| formula | system | theory | remark | q(EF = E_VBM), a-HfO2 [e] | stable charge state with the Fermi level at the conduction band minimum of a-HfO2 [e] |
|---|---|---|---|---|---|
| an O vacancy near the interface of amorphous HfO2 on amorphous SiO2 | 2.7 Å into the amorphous HfO2 from interface 1 | TASK | one site in one model; shallow levels aren't counted; includes a wider rearrangement of the stack; a lower structure may be missing | 2 | 0.00 |